When the (110) surface plane of GaAl₄N₅ in I4/m (4.6 Å film) is calculated with HSE06, the ionization energy is 5.79 eV. When the (112̄0) surface plane of rubidium hexafluorohafnate in P3̄m1 (9.1 Å film) is calculated with r2SCAN, the ionization energy is 8.59 eV. We ran PBEsol on the (112̄0) surface plane of CsScCdCl₆ in P312 (10.0 Å film) and found that its ionization energy is 7.34 eV. We ran HSE06 on the (010) surface of ZrCoSi in P21/m (3.8 Å film) and found that its ionization energy is 3.36 eV. We ran r²SCAN+rVV10 on the (110) surface plane of ScTaCo₂Bi₂ in Pmn2₁ (7.7 Å film) and found that its ionization energy is 3.83 eV. When the (010) surface plane of PbSnS₂ in C2/m (16.4 Å film) is calculated with HSE06 (remark: doubtful: the cells may differ in a second way, such as a distortion that only some of them made, so their differences needn't come from the stated change), the ionization energy is 4.64 eV. When the (100) surface plane of Ag₂SiSe₃ in Cmc2₁ (12.0 Å film) is calculated with r2SCAN, the ionization energy is 5.67 eV. When the (010) surface plane of K₂HSBr in P2₁/m (14.4 Å film) is calculated with HSE12s, the ionization energy is 5.62 eV. We ran r²SCAN+D3(BJ) on a sheet of SnTeS4 in P2/m (1 layer) and found that its ionization energy is 6.11 eV. When the (010) surface of CsRbHOCl in Cm (6.5 Å film) is calculated with N12, the ionization energy is 4.17 eV. When the (11-20) surface of NaLuSe2 in R-3m (10.0 Å film) is calculated with sX-LDA, the ionization energy is 5.27 eV. We ran HSE06 on the (010) surface plane of Ga₂SSeTe in Cm (5.8 Å film) and found that its ionization energy is 6.39 eV. When the (100) surface plane of CdNiF₄ in Cmmm (10.4 Å film) is calculated with vdW-DF2, the ionization energy is 7.90 eV. We ran HSE06+D3 on a 2D form of Y₂CBr₂ in R3̄m (1 layer) and found that its ionization energy is 6.20 eV. We ran HSEsol+SOC on the (11-20) surface of BiGaTeO6 in P312 (7.8 Å film) and found that its ionization energy is 7.86 eV. When the (100) surface plane of RbNa₂AuO₂ in Pnnm (11.2 Å film) is calculated with r²SCAN+SOC, the ionization energy is 3.23 eV. We ran HSEsol on the (100) surface plane of InGa₂P₂Sb in Imm2 (8.1 Å film) and found that its ionization energy is 5.17 eV. We ran LDA on a 2D form of LiScI₄ in C2/m (4 layers) and found that its ionization energy is 6.31 eV. When the (110) surface of KAgC2 in P4/mmm (9.0 Å film) is calculated with TASK, the ionization energy is 5.05 eV. When the (110) surface plane of Cs₂RbAsF₆ in Fm3̄m (6.6 Å film) is calculated with r²SCAN-L, the ionization energy is 5.08 eV. When the (010) surface plane of ScBi₂S₄Cl in C2/m (5.9 Å film) is calculated with vdW-DF-cx, the ionization energy is 5.23 eV. When the (100) surface plane of NaO₂Cl in C2/c (5.8 Å film) is calculated with PBEsol, the ionization energy is 5.25 eV. When the (100) surface plane of GaAlBAs₃ in Imm2 (11.3 Å film) is calculated with HSE06, the ionization energy is 5.05 eV. When the (010) surface plane of Rb₂H₂Te in C2/c (5.9 Å film) is calculated with HSE06, the ionization energy is 3.72 eV.